Simulation summary

We ran B2GP-PLYP-D3(BJ)//ωB97X-D3(BJ) on the gas-phase dissociative ionization e⁻ + ScH(iPr)2 → Sc(iPr)2 + H⁺ + 2 e⁻ (remark: not checked against measurements) and found that its thermodynamic threshold energy at 0 K is 16.81 eV.
We ran CCSD(T)//ωB97X-D3(BJ) on the gas-phase dissociative ionization e⁻ + BH(tBu)2 → B(tBu)2 + H⁺ + 2 e⁻ (remark: not checked against measurements) and found that its thermodynamic threshold energy at 0 K is 17.98 eV.
We ran CCSD(T)//ωB97X-D3(BJ) on the electron-attachment-induced fragmentation of vapor-phase Zn(SiCl3)Cl into Zn(SiCl3)⁻ and neutral Cl (remark: not checked against measurements) and found that its thermodynamic threshold energy at 0 K is 2.11 eV.
We ran PBE0-D3(BJ)//ωB97X-D3(BJ) on the gas-phase dissociative electron attachment e⁻ + SiCl3(iPr-amd) → SiCl2(iPr-amd) + Cl⁻ (iPr-amd: N,N'-diisopropylacetamidinato) (remark: not checked against measurements) and found that its thermodynamic threshold energy at 0 K is 0.89 eV.
We ran B2GP-PLYP-D3(BJ)//ωB97X-D3(BJ) on the gas-phase dissociative electron attachment e⁻ + CrCp(NH2) → Cr(NH2)⁻ + Cp (remark: not checked against measurements) and found that its thermodynamic threshold energy at 0 K is 3.04 eV.
We ran B2GP-PLYP-D3(BJ)//ωB97X-D3(BJ) on the gas-phase dissociative electron attachment e⁻ + MnCp(CO)(NCMe) → Mn(CO)(NCMe)⁻ + Cp (NCMe: acetonitrile) (remark: not checked against measurements; a ground state's spin is unsure; spin-contaminated) and found that its thermodynamic threshold energy at 0 K is 2.45 eV.
When the gas-phase dissociative electron attachment e⁻ + SiCl2(thf) → SiCl2⁻ + THF (thf: tetrahydrofuran) is calculated with CCSD(T)//ωB97X-D3(BJ) (remark: not checked against measurements), the thermodynamic threshold energy at 0 K is -0.35 eV.
We ran PBE0-D3(BJ)//ωB97X-D3(BJ) on the gas-phase dissociative ionization e⁻ + SbCl2(NMe2) → SbCl2 + NMe2⁺ (rearranged) + 2 e⁻ (remark: not checked against measurements) and found that its thermodynamic threshold energy at 0 K is 8.18 eV.
We ran r2SCAN-D4//ωB97X-D3(BJ) on the gas-phase dissociative ionization e⁻ + Hf(allyl)(NMe2)3 → Hf(NMe2)3⁺ + allyl + 2 e⁻ (remark: not checked against measurements) and found that its thermodynamic threshold energy at 0 K is 8.00 eV.
When the gas-phase dissociative ionization e⁻ + GaMe2(SiCl3) → GaMe2⁺ + SiCl3 + 2 e⁻ is calculated with CCSD(T)//ωB97X-D3(BJ) (remark: not checked against measurements), the thermodynamic threshold energy at 0 K is 9.13 eV.
We ran CCSD(T)//ωB97X-D3(BJ) on the gas-phase dissociative ionization e⁻ + HfF4(CO) → HfF4⁺ + CO + 2 e⁻ (remark: not checked against measurements) and found that its thermodynamic threshold energy at 0 K is 14.63 eV.
We ran CCSD(T)//ωB97X-D3(BJ) on the gas-phase dissociative ionization e⁻ + NiCl2(NCMe) → NiCl2 + MeCN⁺ + 2 e⁻ (NCMe: acetonitrile) (remark: not checked against measurements) and found that its thermodynamic threshold energy at 0 K is 13.12 eV.